Compound & System & Method & Remark & Result \\
\hline
intermediate in the aqueous oxidation of the Si-H bond of Si(SiH3)2(OH)-H (a cluster model of silicon) by ClO⁻ & 3 further explicit waters, etchant at 1 mol/L, multistep oxidation; at this point: adduct & ωB97M-V/SMD//B3LYP-D4 & - & Wiberg bond order between the central Si and the leaving H 0.90; intrinsic atomic orbital partial charge on the central silicon atom 0.71 e; charge of the departing H atom in the intrinsic atomic orbital basis -0.17 e \\
transition state in the aqueous oxidation of the Si-H bond of Si(SiH3)3-H (a cluster model of silicon) by H2O2 & no further explicit waters, etchant at 1 mol/L, one-step oxidation; at this point: Si-O forms, H-O forms, Si-H breaks, O-O breaks and H transfer & ωB97M-V/SMD//B3LYP-D4 & a closed shell was kept, though an open one is lower; probably too high, as this functional overestimates saddles with a long O-O bond & Wiberg bond order between the central Si and the leaving H 0.51; intrinsic atomic orbital partial charge on the central silicon atom 0.03 e; charge of the departing H atom in the intrinsic atomic orbital basis 0.08 e; WBI(Si–O, forming) 0.13 \\
the intermediate in the aqueous oxidation of the Si-H bond of SiH(OH)2-H by HO2⁻ & 3 further explicit waters, etchant at 1 mol/L, multistep oxidation; at this point: adduct & ωB97M-V/SMD//B3LYP-D4 & - & Wiberg bond order between the central Si and the leaving H 0.82; intrinsic atomic orbital partial charge on the central silicon atom 1.36 e; charge of the departing H atom in the intrinsic atomic orbital basis -0.27 e \\
the intermediate in the aqueous cleavage of the Si-H bond of SiH2(SiH3)-H (a cluster model of silicon) by F⁻ with NH4⁺ & 3 further explicit waters, etchant at 1 mol/L, its parts already together, associative path; at this point: adduct & ωB97M-V/SMD//B3LYP-D4 & - & Wiberg bond order between the central Si and the leaving H 0.92; intrinsic atomic orbital partial charge on the central silicon atom 0.54 e; charge of the departing H atom in the intrinsic atomic orbital basis -0.18 e; WBI of the newly formed Si–F bond 0.24 \\